DFT results

With DFT-r2SCAN, we obtain for Ge DB with Ge_2O backbonding near the GeO₂/Ge(001) interface (0.9 Å into the Ge from interface 1, total charge 0, reaction: among the atoms of Ge-Cl + H2O, a step that breaks Ge-Cl and O-H and forms Ge-O, Ge-Cl, Ge-O and O-H) (remark: one path at one site in one model; may include a change elsewhere in the stack; not checked against measurements) a reaction energy ΔE_r (E_FS − E_IS) of -0.18 eV.
With rev-vdW-DF2, we obtain for SiH₂Cl on the Si-terminated IrSi(011) surface (axes b < a < c) with a precoverage of 7.6 Si per nm² (surface cell area 1.57 nm²) a nearest-neighbour distance from adsorbate Si to surface Si of 2.35 angstrom, an intra-adsorbate Si–H bond length of 1.49 angstrom and an intra-adsorbate Si–Cl bond length of 2.10 angstrom.
With LAK on r2SCAN geometries, we obtain for an O atom (neighbours In at 2.14 Å (which has 6 O), In at 2.17 Å (5 O), In at 2.20 Å (6 O), In at 2.46 Å (6 O); 3.7 Å from the defect) at an O vacancy holding one H (charge -1; as H on metal; the missing O was bonded to 3 In; nearest metals In at 1.7 Å, In at 2.0 Å, In at 2.3 Å, In at 2.9 Å and Zn at 3.4 Å) in non-crystalline In-Zn oxide of metal composition In:Zn = 5:1 (remark: such values missed their lab check; a learned potential made the glass; the structure isn't a minimum in HSE06; it may ionize in a larger cell; metals trap two of the electrons, and in HSE06 such forms are almost never as stable as charge +1) a C_Q(¹⁷O) of 2.45 MHz and a quadrupolar asymmetry parameter η_Q of 0.50.
With DFT-r2SCAN, we obtain for the recoil ejection of H2O from the surface of amorphous HfO₂ slab, bare before 7.5 HCl per nm² were added (outward-normal kick to the whole H₂O, not covalently bound, O 0.14 Å below the topmost atom, 1.19 nm² surface cell at 0 K) (remark: a learned potential made the glass; on a coarse k-mesh that may miss the band edges) a calculated electronic band gap of the surface slab before the recoil impulse of 3.57 eV.